Calculated properties

According to DFT-r2SCAN, InGaSbAs (Cc) has a highest zone-center phonon frequency of the computed cell of 245.5 cm^-1 and an energy of mixing ΔE_mix (reference states: InGaAs₂ and InGaSb₂, both in space group I4̄2d) of 14.56 meV per atom.
According to DFT-PBEsol, Y₄In₂O₉ (No. 8) has a highest zone-center phonon frequency of the computed cell of 610.8 cm^-1.
At the DFT-PBEsol level, rock salt NaCl shows a highest zone-center phonon frequency of the computed cell of 171.1 cm^-1.
At the MACE-MPA-0 (machine-learned potential) level, Sn2Ge3Se6 (C2) shows a highest zone-center phonon frequency of the computed cell of 181.6 cm^-1 and an energy of mixing ΔE_mix (reference states: Sn₅Se₆ and Ge₅Se₆, both in space group C2/m) of -2.123 meV per atom.